Simulation summary

Compound; Symmetry; Theory; Result
Rb2CuF4; Cmce; r2SCAN; formation energy -2.55 eV atom⁻¹
CrNbS4; P2/m; r2SCAN+rVV10; "EFG Vzz (Cr) 2.68 ×10²¹ V/m²; EFG asymmetry parameter η at the Cr site 0.79; modulus of the chromium nuclear quadrupole coupling e²Qq/h 9.72 MHz; highest NQR transition frequency for Cr 5.34 MHz; EFG Vzz (Nb) -5.07 ×10²¹ V/m²; EFG asymmetry parameter η at the Nb site 0.99"
CsInNpCl6; P312; HSE06; computed smallest valence-to-conduction band separation at the same k-point 2.38 eV
Y4Ni2Ge4Bi; C2/m; r2SCAN; worst-axis resistivity scaling figure of merit ρ0 × λ 34.6 ×10⁻¹⁶ Ω m²